DFT results

crystal & symmetry & method & result \\
\hline
TiGa$_{3}$ & I4/mmm, tetragonal & DFT (r2SCAN) & interband imaginary permittivity ε″ at 3 eV 23; interband imaginary permittivity ε″ at 5 eV 15 \\
YScNiCu & Amm2, orthorhombic & DFT (r2SCAN) & interband imaginary permittivity ε″ at 0.5 eV 67; interband imaginary permittivity ε″ at 0.75 eV 55; interband imaginary permittivity ε″ at 1 eV 33; interband imaginary permittivity ε″ at 1.25 eV 25; interband imaginary permittivity ε″ at 1.5 eV 20; interband imaginary permittivity ε″ at 2 eV 16 \\
BaAuGa & P-6m2, hexagonal & DFT (r2SCAN) & interband imaginary permittivity ε″ at 3 eV 2.4; interband imaginary permittivity ε″ at 5 eV 7.9 \\
NiCu$_{4}$Zn & C2/m, monoclinic & DFT (r2SCAN) & interband imaginary permittivity ε″ at 3 eV 7.7; interband imaginary permittivity ε″ at 5 eV 7.2 \\